1. TaNb4Sb2Te2 (Cm, #8): r²SCAN+rVV10 V/N 21.5 A^3/atom